Simulation summary

| formula | system | theory | remark | result |
|---|---|---|---|---|
| gas-phase reaction BH2(iBu) → BH + isobutane | - | r2SCAN-D4//PBE0-D3(BJ) | not checked against measurements; the program warned about an electronic state | molar enthalpy of reaction, Δ_rH_m, at 298 K 374.5 kJ mol⁻¹ |
| gas-phase formation of Al(C2H5)(CH3)2 and AlH(C2H5)2 from AlH(CH3)2 and Al(C2H5)3 via ligand exchange | - | r2SCAN-D4//ωB97X-D3(BJ) | not checked against measurements | H(products) − H(reactants) at 298 K 0.2 kJ mol⁻¹ |
| protonolysis reaction CuCl(g) + HCOOH(g) → Cu(HCOO)(g) + HCl(g) | - | PBE0-D3(BJ)//ωB97X-D3(BJ) | the same calculation in ωB97M-V missed its lab check on transition metals' reaction enthalpies | H(products) − H(reactants) at 298 K 47.7 kJ mol⁻¹ |
| the gas-phase reaction SiH3OH → SiHOH + H2 | - | ωB97M-V//PBE0-D3(BJ) | not checked against measurements | 298 K enthalpy of reaction 179.7 kJ mol⁻¹ |
| protonolysis reaction Ni(CH2CHCH2)2(g) + HCOOH(g) → Ni(CH2CHCH2)(HCOO)(g) + CH3CHCH2(g) | - | r2SCAN-D4//ωB97X-D3(BJ) | the same calculation in ωB97M-V missed its lab check on transition metals' reaction enthalpies | H(products) − H(reactants) at 298 K -27.6 kJ mol⁻¹ |
| gas-phase reaction SbH2(OiPr) → SbH + iPrOH | - | PBE0-D3(BJ) | not checked against measurements | molar enthalpy of reaction, Δ_rH_m, at 298 K 91.9 kJ mol⁻¹; ΔS(298 K, 1 bar) for the reaction 145 J/(mol K) |
| gas-phase reaction Ru(C2H5)Cp(CO)2 + SiH(OSiH3)3 → RuHCp(CO)2 + Si(OSiH3)3(CH2CH3) | second reactant: a molecular model of a hydride; surface modeled: silica | PW6B95-D3(BJ)//ωB97X-D3(BJ) | not checked against measurements | H(products) − H(reactants) at 298 K -77.1 kJ mol⁻¹ |
| gas-phase reaction TiCl3(NHiPr) → TiHCl3 + HN=CMe2 | - | CCSD(T)//PBE0-D3(BJ) | not checked against measurements | molar enthalpy of reaction, Δ_rH_m, at 298 K 220.2 kJ mol⁻¹ |
| the gas-phase oxidative addition Ir(acac)(CO) + CH3OH → IrH(CH3O)(acac)(CO) | acac: acetylacetonate | PBE0-D3(BJ)//ωB97X-D3(BJ) | the same calculation in ωB97M-V missed its lab check on transition metals' reaction enthalpies | H(products) − H(reactants) at 298 K -121.0 kJ mol⁻¹ |
| gas-phase reaction Ti(OEt)4 → Ti(OH)(OEt)3 + C2H4 | - | ωB97M(2)//PBE0-D3(BJ) | not checked against measurements | molar enthalpy of reaction, Δ_rH_m, at 298 K 64.5 kJ mol⁻¹ |
| gas-phase reaction Al(N(CH3)2)2Cp → Al(N(CH3)2)(CH3N)Cp + CH3 | - | rev-vdW-DF2//PBE0-D3(BJ) | not checked against measurements | 298 K enthalpy of reaction 338.7 kJ mol⁻¹ |
| gas-phase reaction Si(OtBu)4 → Si(OH)(OtBu)3 + Me2C=CH2 | - | ωB97M-V//PBE0-D3(BJ) | not checked against measurements | molar enthalpy of reaction, Δ_rH_m, at 298 K 70.5 kJ mol⁻¹; Δ_rG (298 K, 1 bar) 8 kJ mol⁻¹; Δ_rG (500 K, 1 bar) -37 kJ mol⁻¹; Δ_rG (700 K, 1 bar) -82 kJ mol⁻¹ |
| gas-phase reaction Al(N(CH3)2)I2 → Al(N(CH3)2)I + I | - | ωB97M(2)//PBE0-D3(BJ) | not checked against measurements | 298 K enthalpy of reaction 343.6 kJ mol⁻¹ |
| ligand-exchange reaction ScCl3 + Al(N(CH3)2)3 → Sc(N(CH3)2)Cl2 + Al(N(CH3)2)2Cl in the gas phase | - | PBE0-D3(BJ)//ωB97X-D3(BJ) | not checked against measurements | H(products) − H(reactants) at 298 K -5.8 kJ mol⁻¹ |
| gas-phase oxidative addition Pt(CH3)2(cod) + HCl → PtH(CH3)2(cod)Cl | cod: 1,5-cyclooctadiene | PBE0-D3(BJ)//ωB97X-D3(BJ) | the same calculation in ωB97M-V missed its lab check on transition metals' reaction enthalpies; a species has a lower, rearranged form; the path may end in a higher isomer of the product | H(products) − H(reactants) at 298 K -7.7 kJ mol⁻¹ |
| gas-phase reaction SiH2(NHtBu)2 + HF → SiHF(NHtBu)2 + H2 | - | ωB97M-V//PBE0-D3(BJ) | - | molar enthalpy of reaction, Δ_rH_m, at 298 K -149.9 kJ mol⁻¹; Δ_rG (298 K, 1 bar) -143 kJ mol⁻¹; Δ_rG (500 K, 1 bar) -139 kJ mol⁻¹; Δ_rG (700 K, 1 bar) -135 kJ mol⁻¹ |